- Mn₂NiLiSb₂ (R3m, rhombohedral): DFT (PBEsol) DOS within ~0.2 eV of E_F 0.458 states/eV per atom, DOS spin polarization near E_F -8.91 %, maximum atom-resolved spin moment 3.769 Bohr magnetons
- PtAgCuAl (Pmmm): DFT (r2SCAN) DOS within ~0.2 eV of E_F 0.344 states/eV per atom, avg. Fermi velocity v_F 7.750 10⁵ m/s
- Li₂Mg₃As₂Te (P4/mmm, tetragonal), on the lattice of Li2Mg3As2Se: DFT (PBEsol) DOS within ~0.2 eV of E_F 0.263 states/eV per atom
- MnCu₃ (Pm3̄m, cubic): DFT (LDA) (remark: not the ground state) DOS within ~0.2 eV of E_F 0.820 states/eV per atom, DOS spin polarization near E_F -75.95 %, maximum atom-resolved spin moment 3.349 Bohr magnetons
- CaZn2Sb2 (P-3m1), +3% biaxial strain in the (0001) plane: DFT (PBEsol) DOS within ~0.2 eV of E_F 0.092 states/eV per atom
- VTi₃Si₄ (Pm, monoclinic), on the lattice of HfTi3Si4: DFT (LDA) DOS within ~0.2 eV of E_F 0.562 states/eV per atom
- Ni₃Pd (Fm3̄m, cubic): revPBE DOS within ~0.2 eV of E_F 1.560 states/eV per atom, avg. Fermi velocity v_F 2.413 10⁵ m/s, DOS spin polarization near E_F -71.11 %, maximum atom-resolved spin moment 0.689 Bohr magnetons
- ordered Hf₀.₄Ti₀.₆N (R3̄m, rhombohedral), +2.4% uniaxial strain along [0001]: DFT (PBEsol) DOS within ~0.2 eV of E_F 0.381 states/eV per atom, E_strained − E_unstrained 6.746 meV atom⁻¹, σ_uniaxial (tensile > 0) 8.935 GPa
- Ga₃N₂Sb (P3m1, trigonal), +2.25% biaxial strain in the (0001) plane, other dimensions held: r2SCAN+rVV10 (remark: doubtful: the k-mesh, or the interpolation on it, may be too coarse) DOS within ~0.2 eV of E_F 0.170 states/eV per atom
- PdNiGe₂ (Pmn2₁, orthorhombic): DFT (PBEsol) DOS within ~0.2 eV of E_F 0.263 states/eV per atom
- Ag₆ZnAl (P4/mmm, tetragonal), on the lattice of Ag6ZnIn: DFT (LDA) (remark: doubtful: the k-mesh, or the interpolation on it, may be too coarse) DOS within ~0.2 eV of E_F 0.317 states/eV per atom
- half-Heusler MgCuSb (F-43m): AM05 DOS within ~0.2 eV of E_F 0.141 states/eV per atom
- Y2PCl3 (P4/mmm), -1.5% biaxial strain in the (100) plane: DFT (PBEsol) (remark: doubtful) DOS within ~0.2 eV of E_F 0.230 states/eV per atom
- Mg6AlSn (P-6m2), +0.75% biaxial strain in the (11-20) plane: DFT (PBE) DOS within ~0.2 eV of E_F 0.381 states/eV per atom, E_strained − E_unstrained 0.610 meV atom⁻¹, average in-plane stress (tensile positive) 0.562 GPa
- WN (P63/mmc): vdW-DF-cx DOS within ~0.2 eV of E_F 0.404 states/eV per atom, avg. Fermi velocity v_F 7.999 10⁵ m/s
- CsGaOSe (Pmm2, orthorhombic): DFT (PBEsol) DOS within ~0.2 eV of E_F 0.223 states/eV per atom, avg. Fermi velocity v_F 3.423 10⁵ m/s